compound, system, theory, remark, initial-state Zn 1s core-level shift (CLS) from the mean Zn binding energy in the defect-free film [eV], change in the atom's initial-state Zn 1s binding energy on introducing the defect [eV]
amorphous Ga-Zn mixed oxide with a molar Ga-to-Zn ratio of 1:5, "Zn atom (bonded to 4 O; 3.63 Å from the defect) at an O vacancy holding one H (charge -1; as H on metal; the missing O was bonded to 2 Ga and 1 Zn; nearest metals Ga at 1.4 Å, Ga at 1.6 Å, Zn at 1.7 Å, Zn at 3.2 Å and Zn at 3.3 Å)", r2SCAN, "not checked against measurements; a learned potential made the glass; it may ionize in a larger cell; metals trap two of the electrons, and in HSE06 such forms are almost never as stable as charge +1; without the cell's charged background, about 0.2 eV higher per unit of positive charge; with the core hole its sign may differ", 0.04, -0.12